DFT results

hexagonal RuMoN2 (space group P-6m2, hexagonal) / PBE / atomic volume: 10.3 Å³ per atom
Na3ClI2 (space group P-3m1), -1.5% biaxial strain in the (0001) plane / SevenNet-0 (machine-learned potential) / E_strained − E_unstrained: 1.316 meV/atom / average in-plane normal stress (+ tensile, − compressive): -0.468 GPa
wurtzite BN, +2% strain along the [0001] axis, no transverse cell relaxation / PBEsol / calculated electronic band gap: 4.92 eV; vs measured: unstrained BN (phase not stated): band gap 6.4 eV (300 K, indirect)
trigonal ordered Ga0.375Al0.625As (space group P3m1, trigonal), P3m1 ordering, 25% unlike pairs / MACE-MPA-0+D3(BJ) (machine-learned potential) / atomic volume: 22.9 Å³ per atom